Computed values

GGA-PBEsol run on La2NiPtO6 (P21/c), neutral La vacancy, 40-atom cell finished: net spin moment of the cell = 5.014 μB, largest spin moment on one atom = 1.237 μB
HSE run on monoclinic TiMo3 (P2_1/m), (010) face, 8.8 Å film finished: computed band gap = 0.0 eV
GAM run on Al3InNPAs2 (Pmm2) finished: energy of mixing from In4NPAs2 and Al4NPAs2 in the Pmm2 structure = -13.46 meV/atom
HISS run on trigonal Sr2Ni4GeSi (P-3m1), (10-10) face, 7.0 Å film finished: computed band gap = 0.0 eV
HSE run on orthorhombic AgCu6 (Immm), (110) face, 4.2 Å film finished: work function = 4.6 eV
LDA run on orthorhombic InGa2P2Sb (Imm2), selenium replacing phosphorus (Se_P) (next to 4 Ga), 1 in 10 (remark: doubtful: it includes the strain energy of another functional's geometry) finished: substitution energy = 0.3 eV
r²SCAN run on Hf3Cu4Si4 (C2/m) finished: lattice constant a = 7.432 Å, lattice constant b = 12.94 Å, lattice constant c = 3.897 Å
HSE run on WFe5Al4 (P4/mmm), (110) surface, 8.1 Å film finished: density of states within about 0.2 eV of the Fermi level = 0.312 states/eV per atom, spin polarisation near the Fermi level = -14.99 %, largest spin moment on one atom = 2.957 μB
optB88-vdW run on tetragonal TiV4Pt5 (P4/mmm), (110) face, 7.6 Å film finished: computed band gap = 0.0 eV
r2SCAN+SOC run on orthorhombic MgPdGa (Pnma), (010) face, 6.3 Å film (remark: doubtful: it includes the strain energy of another functional's geometry) finished: surface energy = 1.2 J/m²
GGA-PBEsol run on La4Pd3PtP2As2O4 (Fmm2) finished: volume = 18 Å³ per atom
r²SCAN run on rutile-type ZrO2 finished: lattice constant a = 4.870 Å, lattice constant c = 3.260 Å